Computed values

breakdown of SiH(CH3)3* into SiH(CH3)2* and CH3* on an Ru(0001) surface carrying a preadsorbed Si layer of 11.8 atoms per nm², 1.02 nm² surface supercell by optB88-vdW//rev-vdW-DF2 (remark: the same calculation in rev-vdW-DF2 missed its lab check on clean surfaces' barriers; the barrier may be too high, as the path starts above the reactants' lowest state; counts from the reactant's rearranged layer; the top may be too high, as its layer is in a higher form than the reactant's; the clean surface's value is doubtful; it binds differently on the clean surface) → ETS(covered) − ETS(clean), both relative to the gas phase 0.43 eV